Simulation summary

Compound & Space group & Case & Functional & Result \\
\hline
SrCd2Ge2 & I4/mmm & - & PBEsol+D3(BJ) & average DOS within approximately ±0.2 eV of the Fermi level 0.404 states/eV per atom \\
Fe-Co-Sn compound FeCo2Sn3 & Cmmm & ε_[100] = +1%, uniaxial & PBE & average DOS within approximately ±0.2 eV of the Fermi level 1.025 states/eV per atom; spin polarization around the Fermi energy -54.22 %; max. atomic spin moment ms 1.500 Bohr magnetons \\
TaNbAsP & Imm2 & -3.6% equibiaxial strain in (010) & SCAN & average DOS within approximately ±0.2 eV of the Fermi level 0.142 states/eV per atom; strain energy Es 40.12 meV per atom; average in-plane stress (tensile positive) -11.18 GPa \\
TaOS & Cmmm & - & PBE & average DOS within approximately ±0.2 eV of the Fermi level 0.502 states/eV per atom; modulus of rigidity (Hill average) 82.29 GPa; Hill-averaged Young's modulus 212.5 GPa \\
lanthanum manganese aluminum oxide (La2MnAlO6) & P4/mmm & 4 GPa & PBE & average DOS within approximately ±0.2 eV of the Fermi level 0.176 states/eV per atom \\
lanthanum boride (LaB6) & Pm-3m & -1.5% equibiaxial strain in (001) & vdW-DF-cx & average DOS within approximately ±0.2 eV of the Fermi level 0.123 states/eV per atom \\
hafnium nickel silicide (HfNi2Si2) & I4/mmm & +1.6% equibiaxial strain in (001) & PBE+SOC & average DOS within approximately ±0.2 eV of the Fermi level 0.506 states/eV per atom \\
TaP & P-6m2 & - & r2SCAN & average DOS within approximately ±0.2 eV of the Fermi level 0.144 states/eV per atom \\